Computed values

crystal, symmetry, case, theory, remark, "equilibrium vacancy-mechanism diffusion activation energy Q, measured from its lowest-energy site [eV]"
Au, Fm-3m, Si impurity, PBEsol on r²SCAN geometries, the same calculation in r2SCAN missed its lab check on differences between solutes; this route is in doubt, 0.70
W, Im-3m, dissolved Os, optB86b-vdW on r²SCAN geometries, the same calculation in r2SCAN missed its lab check on differences between solutes, 4.39
Zr, P6_3/mmc, Mg impurity, r2SCAN, this method missed its lab check on differences between solutes, 3.08
Ta, Im-3m, dissolved Os, PBEsol on r²SCAN geometries, the same calculation in r2SCAN missed its lab check on differences between solutes, 5.20
Hf, P6_3/mmc, Cr impurity, r2SCAN, this method missed its lab check on differences between solutes, 3.34
Os, P6_3/mmc, Cr impurity, RPBE on r²SCAN geometries, the same calculation in r2SCAN missed its lab check on differences between solutes, 5.93